Simulation summary

- samarium fluoride (Pnma, No. 62): r2SCAN meta-GGA rms vibrational amplitude of Sm in the a direction at 298 K 0.063 Å, root mean square displacement (RMSD) of Sm along the crystallographic b axis at 298 K 0.061 Å, root-mean-square displacement of samarium along the c axis at 298 K 0.068 Å, rms vibrational amplitude of F in the a direction at 298 K 0.090 Å, root mean square displacement (RMSD) of F along the crystallographic b axis at 298 K 0.094 Å, root-mean-square displacement of fluorine along the c axis at 298 K 0.097 Å
- As2GdK3S8 (C2/c, No. 15): r2SCAN+rVV10 rms vibrational amplitude of As in the a direction at 298 K 0.126 Å, root mean square displacement (RMSD) of As along the crystallographic b axis at 298 K 0.126 Å, root-mean-square displacement of arsenic along the c axis at 298 K 0.134 Å, rms vibrational amplitude of S in the a direction at 298 K 0.147 Å, root mean square displacement (RMSD) of S along the crystallographic b axis at 298 K 0.155 Å, root-mean-square displacement of sulfur along the c axis at 298 K 0.146 Å
- CaO4Sr3 (Cmmm, No. 65): r2SCAN meta-GGA rms vibrational amplitude of Sr in the a direction at 298 K 0.074 Å, root mean square displacement (RMSD) of Sr along the crystallographic b axis at 298 K 0.074 Å, root-mean-square displacement of strontium along the c axis at 298 K 0.073 Å, rms vibrational amplitude of Ca in the a direction at 298 K 0.081 Å, root mean square displacement (RMSD) of Ca along the crystallographic b axis at 298 K 0.081 Å, root-mean-square displacement of calcium along the c axis at 298 K 0.086 Å
- B2Co2La (I4/mmm, No. 139): r2SCAN meta-GGA root-mean-square displacement of lanthanum along the c axis at 298 K 0.074 Å, 298 K rms displacement ⟨u_⊥c²⟩^(1/2) of lanthanum atoms 0.078 Å, root-mean-square displacement of cobalt along the c axis at 298 K 0.070 Å, 298 K rms displacement ⟨u_⊥c²⟩^(1/2) of cobalt atoms 0.053 Å, root-mean-square displacement of boron along the c axis at 298 K 0.087 Å, 298 K rms displacement ⟨u_⊥c²⟩^(1/2) of boron atoms 0.067 Å
- Sr2CuGaO3S (P4/nmm): r2SCAN meta-GGA root-mean-square displacement of strontium along the c axis at 298 K 0.075 Å, 298 K rms displacement ⟨u_⊥c²⟩^(1/2) of strontium atoms 0.078 Å, root-mean-square displacement of copper along the c axis at 298 K 0.120 Å, 298 K rms displacement ⟨u_⊥c²⟩^(1/2) of copper atoms 0.129 Å, root-mean-square displacement of gallium along the c axis at 298 K 0.068 Å, 298 K rms displacement ⟨u_⊥c²⟩^(1/2) of gallium atoms 0.062 Å
- vanadium dioxide (P4/ncc, No. 130): r2SCAN+U root-mean-square displacement of vanadium along the c axis at 298 K 0.059 Å, 298 K rms displacement ⟨u_⊥c²⟩^(1/2) of vanadium atoms 0.065 Å, root-mean-square displacement of oxygen along the c axis at 298 K 0.082 Å, 298 K rms displacement ⟨u_⊥c²⟩^(1/2) of oxygen atoms 0.083 Å
- scheelite-type lithium lutetium fluoride: r2SCAN meta-GGA root-mean-square displacement of lithium along the c axis at 298 K 0.127 Å, 298 K rms displacement ⟨u_⊥c²⟩^(1/2) of lithium atoms 0.103 Å, root-mean-square displacement of lutetium along the c axis at 298 K 0.067 Å, 298 K rms displacement ⟨u_⊥c²⟩^(1/2) of lutetium atoms 0.077 Å, root-mean-square displacement of fluorine along the c axis at 298 K 0.099 Å, 298 K rms displacement ⟨u_⊥c²⟩^(1/2) of fluorine atoms 0.103 Å
- wurtzite ZnO (P63mc): r2SCAN meta-GGA root-mean-square displacement of zinc along the c axis at 298 K 0.091 Å, 298 K rms displacement ⟨u_⊥c²⟩^(1/2) of zinc atoms 0.085 Å, root-mean-square displacement of oxygen along the c axis at 298 K 0.088 Å, 298 K rms displacement ⟨u_⊥c²⟩^(1/2) of oxygen atoms 0.083 Å